## Ag2CuIn in Pmn21
r²SCAN results
energy of formation: 0.01 eV per atom

## MoSe₂, freestanding sheet, -3% biaxial strain in its plane
Stillinger-Weber (force field) results
remark: without LO-TO splitting
top optical phonon: 401 cm⁻¹

## Cd₃Al₂Sn₃C₂ in P6̄m2, at 3 GPa
r²SCAN results
lattice constant a: 3.897 Å
lattice constant c: 15.67 Å
density: 6.215 g/cm³
mean distance to the nearest neighbour: 2.368 Å
mean distance from the Sn site to its first shell of neighbours: 2.224 Å

## MoFeAl₆ in C2/m, -2.4% biaxial strain in the (100) plane
EAM (force field) results
remark: doubtful: it relaxed to a cell whose proportions differ from the given one's by over 8%
energy relative to the unstrained cell: 6.566 meV/atom
mean in-plane stress, positive in tension: -2.724 GPa